First-principles data

Formula, Case, Theory, Remark, ΔBE(In 3d) relative to the In mean in the defect-free film [eV]
a-InGaZnO (In:Ga:Zn = 2:2:1), "In atom (neighbours O at 2.10, 2.11, 2.13, 2.14 and 2.28 Å; nearest metal Zn at 3.10 Å; 3.76 Å from the defect) at interstitial H (charge +1; as a hydroxyl; nearest metals Ga at 2.3 Å, Ga at 2.5 Å, Ga at 2.6 Å, In at 2.7 Å and In at 3.5 Å)", HSE06 ΔSCF on r2SCAN geometries, "not checked against measurements; a learned potential made the glass; includes a lasting rearrangement of the glass; without the cell's charged background, about 0.2 eV higher per unit of positive charge", 0.13
amorphous InGaZnO4 (a-InGaZnO4), "In atom (neighbours O at 2.03, 2.10, 2.15, 2.40 and 2.53 Å; H at 1.92 Å; nearest metal Zn at 3.00 Å; 1.92 Å from the defect) at interstitial H (charge -1; as H on metal; nearest metals In at 1.9 Å, In at 2.0 Å, Zn at 3.3 Å, Zn at 3.3 Å and Ga at 3.3 Å)", LAK ΔSCF on r2SCAN geometries, "not checked against measurements; a learned potential made the glass; usually not the lowest form at this charge; without the cell's charged background, about 0.2 eV higher per unit of positive charge", -0.34